Simulation summary

Calculations on orthorhombic W3O8 (tungsten oxide) (Cmmm) with r2SCAN+U yield a ratio of bulk modulus to shear modulus of 1.93, a longitudinal sound velocity vL of 7.41 km s⁻¹, a vt of 4.10 km s⁻¹, an average sound velocity of 4.57 km s⁻¹, a Debye temperature θD of 603 K and an amorphous limit of the lattice thermal conductivity of 1.7 W/m·K.
Calculations on monoclinic CaAuSi2 (calcium gold silicide) (P21/m) with DFT (r2SCAN) (remark: metallic, and in good metals electrons carry most of the heat) yield a ratio of bulk modulus to shear modulus of 1.87, a longitudinal sound velocity vL of 4.92 km s⁻¹, a vt of 2.75 km s⁻¹, an average sound velocity of 3.06 km s⁻¹, a Debye temperature θD of 338 K and an amorphous limit of the lattice thermal conductivity of 0.80 W/m·K.